Simulation summary

With PBEsol on HSE06 geometries, we obtain for the Mg_Si-O_C complex in 4H-carborundum (4H polytype, charge -1, spin 1/2, on the hexagonal site of C and the quasi-cubic site of Si, about Cs symmetry, nucleus: Si with 3 C at 1.84 Å, with the most spin) (remark: the isotropic part lacks core polarization) a ²⁹Si isotropic hyperfine coupling constant of -81.2 MHz and an anisotropic ²⁹Si hyperfine constant b (A∥ = a + 2b) of -44.3 MHz.

Calculations on Sn on Si's site next to interstitial Co in diamond cubic Si in Fd-3m (charge +1, spin 1, about C2v symmetry, nucleus: Si with 4 Si at 2.35 to 2.39 Å and 1 Co at 2.40 Å, 2.4 Å from the atom with the most spin, mean of 2 alike) with r²SCAN on HSE06 geometries (remark: the isotropic part lacks core polarization) yield a ²⁹Si isotropic hyperfine coupling constant of -10.9 MHz and an anisotropic ²⁹Si hyperfine constant b (A∥ = a + 2b) of 1.88 MHz.